{"compound": "beta-Si3N4", "space_group": "#176", "system": "platinum substituting for silicon (Pt(Si)), charge -3, spin 1/2, about C1 symmetry, nucleus: N with 3 Si at 1.72 to 1.77 Å, 4.77 Å from the atom with the most spin", "method": "HSE06", "principal component of A(¹⁴N) with the smallest absolute value [MHz]": 4.20, "¹⁴N HFC principal value A_ii (second largest in magnitude) [MHz]": 4.27, "¹⁴N HFC tensor principal value of greatest magnitude [MHz]": 6.17, "part of the ¹⁴N hyperfine constant a_iso due to core-electron spin polarization [MHz]": -0.51}
{"compound": "AlN (aluminum nitride)", "system": "magnesium substituting for aluminum (Mg(Al)), charge 0, spin 1/2, about C3v symmetry, nucleus: N with 3 Al at 1.84 to 1.88 Å and 1 Mg at 1.99 Å, 3.33 Å from the atom with the most spin, mean of 3 alike", "method": "HSE06", "principal component of A(¹⁴N) with the smallest absolute value [MHz]": -0.66, "¹⁴N HFC principal value A_ii (second largest in magnitude) [MHz]": -0.67, "¹⁴N HFC tensor principal value of greatest magnitude [MHz]": 5.60, "part of the ¹⁴N hyperfine constant a_iso due to core-electron spin polarization [MHz]": -2.00}